{"compound": "magnesium methanide (Mg₂C)", "space_group": "Fm3̄m, #225", "method": "GW (G0W0@HSE06)", "calculated bandgap energy [eV]": 1.4}
{"compound": "ZnSiSbAs", "space_group": "C2, #5", "system": "3 + 3 superlattice", "method": "GGA-PBEsol", "hole effective mass m_h* harmonically averaged over directions [m₀]": 0.233}
{"compound": "K2Au4AsP", "space_group": "Pc", "system": "2 + 2 superlattice", "method": "r²SCAN", "hole effective mass m_h* harmonically averaged over directions [m₀]": 0.280}
{"compound": "RuPSe", "space_group": "P2₁/c, #14", "method": "r²SCAN", "conduction-band effective mass [m₀]": 1.19}